First-principles data

amorphous SiO<sub>2</sub> surface with a coverage of 4.1 OH/nm², etch step (*O)2Si(OH)2 + H2O(g) → (*O)Si(OH)3 + *OH (H2O breaking the Si-O back bond, with a neighbouring group of the surface as the proton's relay; once the site has reacted with 1 H2O), initial d(Si-O) = 1.61, 1.63, 1.63, 1.63 Å at the reacting Si, 1.63 Å bond broken, cell area 1.45 nm² / HSE06-D3(BJ)//r²SCAN+rVV10 (remark: not checked against measurements; one patch of a glass that a learned potential made; one site of one small amorphous model; the surface is metastable, as it has a lower form) / adsorption energy before reaction (negative if bound): -0.70 eV / reaction energy (from the separated reactants to the product): -0.25 eV
amorphous InGaZnO<sub>4</sub>, O atom (bonded to 1 In and 2 Ga; 2.82 Å from the defect) at an O vacancy holding one H (charge -1; as H on metal; the missing O was bonded to 3 In and 1 Zn; nearest metals In at 2.1 Å, Zn at 2.3 Å, In at 2.5 Å, In at 2.8 Å and Ga at 3.0 Å) / r2SCAN (remark: such values missed their lab check; a learned potential made the glass; it may ionize in a larger cell; metals trap two of the electrons, and in HSE06 such forms are almost never as stable as charge +1; includes a lasting rearrangement of the glass) / quadrupole coupling C_Q of ¹⁷O: 4.55 MHz / field-gradient asymmetry η: 0.15
a free-standing (112) film of 8 cation layers cut from tetragonal (P42/nmc) ZrO2, indexed on a 3.6 × 3.6 × 5.2 Å cell, in-plane lattice relaxed, with areas as cut, bare / r²SCAN+rVV10 (remark: not checked against measurements; the film left that phase as it relaxed, and what it became depends on the search) / mean bond length of O bound to 2 cations (at the surface): 2.02 Å / mean Bader charge of O bound to 2 cations (at the surface): -1.24 e / mean bond length of O bound to 3 cations (at the surface): 2.13 Å / mean Bader charge of O bound to 3 cations (at the surface): -1.31 e
β-Si<sub>3</sub>N<sub>4</sub>(0001) surface with 6.0 NH<sub>2</sub> and 6.0 NH groups per nm², Ti atom (bonded to 4 Br, and to N of the surface) of intact adsorbed TiBr4, at a coverage of 0.67/nm² / r²SCAN ΔSCF on r²SCAN+rVV10 geometries (remark: not checked against measurements; less sure for a transition metal in a compound) / initial-state part of the Ti 2p3/2 shift (relative to Ti bonded to 4 Br in gaseous TiBr4): -1.20 eV